Simulation summary

Task: estimate the r²SCAN result for SrRu₂GeP (I4mm, no. 107).
Answer: Sr-4d N(EF) per eV per Sr atom 0.25, Ru-4d N(EF) per eV per Ru atom 0.61, Ge-4s N(EF) per eV per Ge atom 0.046, Ge-4p N(EF) per eV per Ge atom 0.22 and P-3p N(EF) per eV per P atom 0.20

Q: What does r²SCAN give for CuNiTe₃ (Cmc2₁, no. 36)?
A: The Cu-3d N(EF) per eV per Cu atom is 0.17, the Ni-3d N(EF) per eV per Ni atom is 0.60, the Te-5s N(EF) per eV per Te atom is 0.025 and the Te-5p N(EF) per eV per Te atom is 0.48.

Task: estimate the r²SCAN result for RhPd₂Sn₄ (C2/m, no. 12).
Answer: Rh-4d N(EF) per eV per Rh atom 0.39, Pd-4d N(EF) per eV per Pd atom 0.15, Sn-5s N(EF) per eV per Sn atom 0.064 and Sn-5p N(EF) per eV per Sn atom 0.31

Q: What does r²SCAN give for LaAuIn₂ (I4/mmm, no. 139)?
A: The La-5d N(EF) per eV per La atom is 0.57, the La-4f N(EF) per eV per La atom is 0.11, the Au-5d N(EF) per eV per Au atom is 0.070, the In-5s N(EF) per eV per In atom is 0.085 and the In-5p N(EF) per eV per In atom is 0.42.

Task: estimate the r²SCAN result for Ca₃In₂Sn₄ (C2/m, no. 12).
Answer: Ca-3d N(EF) per eV per Ca atom 0.11, In-5s N(EF) per eV per In atom 0.079, In-5p N(EF) per eV per In atom 0.089, Sn-5s N(EF) per eV per Sn atom 0.026 and Sn-5p N(EF) per eV per Sn atom 0.17

Task: estimate the r²SCAN result for Mg₄PdAgAu₂ (R3̄m, no. 166).
Answer: Pd-4d N(EF) per eV per Pd atom 0.12, Ag-4d N(EF) per eV per Ag atom 0.022 and Au-5d N(EF) per eV per Au atom 0.039

Q: What does r²SCAN give for SrGaAl3 (I4mm)?
A: The Sr-4d N(EF) per eV per Sr atom is 0.22, the Ga-4s N(EF) per eV per Ga atom is 0.063, the Ga-4p N(EF) per eV per Ga atom is 0.21 and the Al-3p N(EF) per eV per Al atom is 0.18.

Q: What does r²SCAN give for Zr2IrSi2 (Immm)?
A: The Zr-4d N(EF) per eV per Zr atom is 0.84, the Ir-5d N(EF) per eV per Ir atom is 0.61 and the Si-3p N(EF) per eV per Si atom is 0.11.

Q: What does r²SCAN give for Y₃MgFe₈ (R3m, no. 160)?
A: The Y-4d N(EF) per eV per Y atom is 0.45 and the Fe-3d N(EF) per eV per Fe atom is 0.58.

Task: estimate the r²SCAN result for Ti₆PtBi (Pm3̄, no. 200).
Answer: Ti-3d N(EF) per eV per Ti atom 0.81, Pt-5d N(EF) per eV per Pt atom 0.11, Bi-6s N(EF) per eV per Bi atom 0.011 and Bi-6p N(EF) per eV per Bi atom 0.089

Q: What does r²SCAN give for LaAu₅Ga₂ (Immm, no. 71)?
A: The La-5d N(EF) per eV per La atom is 0.56, the La-4f N(EF) per eV per La atom is 0.11, the Au-5d N(EF) per eV per Au atom is 0.087, the Ga-4s N(EF) per eV per Ga atom is 0.073 and the Ga-4p N(EF) per eV per Ga atom is 0.46.

Task: estimate the r²SCAN result for Sc5SnGe2 (I4/mcm).
Answer: Sc-3d N(EF) per eV per Sc atom 1.00, Sn-5s N(EF) per eV per Sn atom 0.006, Sn-5p N(EF) per eV per Sn atom 0.068, Ge-4s N(EF) per eV per Ge atom 0.007 and Ge-4p N(EF) per eV per Ge atom 0.15

Q: What does r²SCAN give for Y2AgC (R-3m)?
A: The Y-4d N(EF) per eV per Y atom is 0.62, the Ag-4d N(EF) per eV per Ag atom is 0.036 and the C-2p N(EF) per eV per C atom is 0.12.

Q: What does r²SCAN+rVV10 give for Ba2Sc2Sb2As (I4/mmm)?
A: The Ba-5d N(EF) per eV per Ba atom is 1.08, the Sc-3d N(EF) per eV per Sc atom is 1.52, the Sb-5s N(EF) per eV per Sb atom is 0.012, the Sb-5p N(EF) per eV per Sb atom is 0.086, the As-4s N(EF) per eV per As atom is 0.004 and the As-4p N(EF) per eV per As atom is 0.095.

Q: What does r²SCAN give for Sc₆ZnIn₅ (Cmmm, no. 65)?
A: The Sc-3d N(EF) per eV per Sc atom is 0.73, the Zn-3d N(EF) per eV per Zn atom is 0.009, the In-5s N(EF) per eV per In atom is 0.017 and the In-5p N(EF) per eV per In atom is 0.19.

Task: estimate the r²SCAN result for Mg₂IrZn (Cmcm, no. 63).
Answer: Ir-5d N(EF) per eV per Ir atom 0.26 and Zn-3d N(EF) per eV per Zn atom 0.006

Q: What does r²SCAN give for Ca₃Ni₂Sn₂ (Pbcm, no. 57)?
A: The Ca-3d N(EF) per eV per Ca atom is 0.23, the Ni-3d N(EF) per eV per Ni atom is 0.50, the Sn-5s N(EF) per eV per Sn atom is 0.020 and the Sn-5p N(EF) per eV per Sn atom is 0.46.

Q: What does r²SCAN give for Au8Al3 (R-3c)?
A: The Au-5d N(EF) per eV per Au atom is 0.052 and the Al-3p N(EF) per eV per Al atom is 0.21.

Q: What does r²SCAN give for Sr2La2MgRuO8 (P4/mmm)?
A: The Sr-4d N(EF) per eV per Sr atom is 0.026, the La-5d N(EF) per eV per La atom is 0.006, the La-4f N(EF) per eV per La atom is 0.003, the Ru-4d N(EF) per eV per Ru atom is 0.98 and the O-2p N(EF) per eV per O atom is 0.055.

Q: What does r²SCAN give for ZrRhAu₂ (I4̄m2, no. 119)?
A: The Zr-4d N(EF) per eV per Zr atom is 0.56, the Rh-4d N(EF) per eV per Rh atom is 0.24 and the Au-5d N(EF) per eV per Au atom is 0.054.

Q: What does r²SCAN give for CoRh₄CuGa₂ (P4/mmm, no. 123)?
A: The Co-3d N(EF) per eV per Co atom is 0.44, the Rh-4d N(EF) per eV per Rh atom is 0.61, the Cu-3d N(EF) per eV per Cu atom is 0.35, the Ga-4s N(EF) per eV per Ga atom is 0.027 and the Ga-4p N(EF) per eV per Ga atom is 0.11.

Q: What does r²SCAN give for Zr₅SiSb₃ (P6₃/mcm, no. 193)?
A: The Zr-4d N(EF) per eV per Zr atom is 0.62, the Si-3p N(EF) per eV per Si atom is 0.097, the Sb-5s N(EF) per eV per Sb atom is 0.011 and the Sb-5p N(EF) per eV per Sb atom is 0.091.

Q: What does r²SCAN give for Rb₃LiCd₂F₉ (P3̄m1, no. 164)?
A: The Cd-4d N(EF) per eV per Cd atom is 0.29 and the F-2p N(EF) per eV per F atom is 0.25.

Task: estimate the r²SCAN result for LiSrMgAu₂ (I4̄m2, no. 119).
Answer: Sr-4d N(EF) per eV per Sr atom 0.57 and Au-5d N(EF) per eV per Au atom 0.043

Q: What does r²SCAN give for Y4IrAu3 (P4/mmm)?
A: The Y-4d N(EF) per eV per Y atom is 0.60, the Ir-5d N(EF) per eV per Ir atom is 0.62 and the Au-5d N(EF) per eV per Au atom is 0.087.

Q: What does r²SCAN give for Mg₂Au₂Bi (P4/mbm, no. 127)?
A: The Au-5d N(EF) per eV per Au atom is 0.046, the Bi-6s N(EF) per eV per Bi atom is 0.033 and the Bi-6p N(EF) per eV per Bi atom is 0.48.

Q: What does r²SCAN give for LiMgPb₂ (P4/mmm, no. 123)?
A: The Pb-6s N(EF) per eV per Pb atom is 0.054 and the Pb-6p N(EF) per eV per Pb atom is 0.53.

Q: What does r²SCAN give for AuInSn₂ (Cmcm, no. 63)?
A: The Au-5d N(EF) per eV per Au atom is 0.082, the In-5s N(EF) per eV per In atom is 0.12, the In-5p N(EF) per eV per In atom is 0.32, the Sn-5s N(EF) per eV per Sn atom is 0.074 and the Sn-5p N(EF) per eV per Sn atom is 0.42.

Q: What does r²SCAN give for Rb₂K₆Au₂O (P3̄1m, no. 162)?
A: The Au-5d N(EF) per eV per Au atom is 0.006 and the O-2p N(EF) per eV per O atom is 0.11.

Q: What does r²SCAN give for IrZn2Al (I4/mmm)?
A: The Ir-5d N(EF) per eV per Ir atom is 0.33, the Zn-3d N(EF) per eV per Zn atom is 0.008 and the Al-3p N(EF) per eV per Al atom is 0.25.

Q: What does r²SCAN give for La₂Pt₃ZnP₄ (P4̄m2, no. 115)?
A: The La-5d N(EF) per eV per La atom is 0.24, the La-4f N(EF) per eV per La atom is 0.077, the Pt-5d N(EF) per eV per Pt atom is 0.12, the Zn-3d N(EF) per eV per Zn atom is 0.010 and the P-3p N(EF) per eV per P atom is 0.16.

Q: What does r²SCAN give for TiVW₁₄ (Cmmm, no. 65)?
A: The Ti-3d N(EF) per eV per Ti atom is 0.36, the V-3d N(EF) per eV per V atom is 0.41 and the W-5d N(EF) per eV per W atom is 0.26.